HSE06 gives Tl replacing Al (TlAl) in AlTi3C (R-3m, No. 166) (1 in every 7 substituted) a substitution energy E_sub of 0.65 eV.
r2SCAN+SOC predicts that a neutral Ta vacancy in Ta4Al5 (I4/mmm) (27-atom cell) has an average DOS within approximately ±0.4 eV of the Fermi level of 0.434 states/eV per atom.
BEEF-vdW predicts that BiCuCa (10-10) (P6_3mc, No. 186) (film 15.9 angstroms in thickness) has an electron affinity (EA) of 4.03 eV.
HSE06+D3 gives a nanosheet of In2BiSb3Te9 (Cm, No. 8) (2-layer slab) a theoretical VBM–CBM gap of 0.43 eV.